DFT results

crystal  symmetry  theory  remark  result
rhombohedral Na3Al(SO4)3  R-3, rhombohedral  r2SCAN  -  mean Bader effective charge Q_B of Na 0.91 e; mean Bader effective charge Q_B of Al 2.63 e; mean Bader effective charge Q_B of S 4.11 e; mean Bader effective charge Q_B of O -1.47 e
Rb2UCl6  C2/m  r2SCAN+U  -  density-of-states mass of conduction electrons 5.9 m0; effective density of states at the conduction band edge at 300 K 3.6e+20 cm^-3; energy separation to the next conduction band of the same spin 0.01 eV; absolute energy difference between the majority- and minority-spin conduction band edges 0.92 eV; effective mass (holes) 25 m0; density of states effective mass of holes 7.8 m0
monoclinic Ba2V(BO3)2  C2/m, monoclinic  r2SCAN+U shifted to the HSE06 gap  -  direct optical absorption onset E_onset at 1 μm⁻¹ 4.11 eV; calculated onset energy in excess of the band gap E_g 0.40 eV; direct optical absorption onset E_onset at 10 μm⁻¹ 7.16 eV; direct optical absorption coefficient α at λ = 589 nm 0.00 per μm; ideal solar conversion efficiency of a 0.5 micron thick PV cell without phonon-assisted absorption 0.0 %
rhombohedral Ta6W  R-3, rhombohedral  r2SCAN  metallic, and in good metals electrons carry most of the heat  bulk/shear modulus ratio 2.90; longitudinal speed of sound 4.31 km s⁻¹; transverse sound velocity 2.09 km s⁻¹; average elastic wave velocity v_m 2.35 km s⁻¹; Debye temperature 269 K; minimum lattice contribution to the thermal conductivity 0.70 W/mK